N dangling bond (backed by two Si and one Al) near the interface of Si₃N₄ on the polar faces of Al₀.₂₅Ga₀.₇₅N, 1.2 Å into the amorphous Si3N4 from interface 1, the metal face, (0001), of Al0.25Ga0.75N against Si3N4, total charge 0, reaction: N-H + H′2 → N-H′ + HH′
functional: r2SCAN
remark: one path at one site in one model; an end point may not be fully relaxed; more than one step, with one saddle converged; not checked against measurements
transition-state energy relative to the isolated neutral passivated site and gas-phase H₂: 2.43 eV

an N dangling bond (backed by two Si) near the interface of Si3N4 on the polar faces of GaN, 2.4 Å into the amorphous Si3N4 from interface 2, the N face, (000-1), of GaN against Si3N4, total charge 0, reaction: N-H + H′2 → N-H′ + HH′
functional: r²SCAN+rVV10
remark: one path at one site in one model; an end point may not be fully relaxed; more than one step, with one saddle converged; not checked against measurements
transition-state energy relative to the isolated neutral passivated site and gas-phase H₂: 1.41 eV